Calculated properties

We ran HSE06 on r2SCAN+rVV10 geometries on ML SnS (SnS structure) (at +4% biaxial strain, in a form with no polar shift, on the polar form's lattice) (remark: not checked against measurements) and found that its relative energy (polar phase set to zero) is 235.17 meV per 4-atom cell.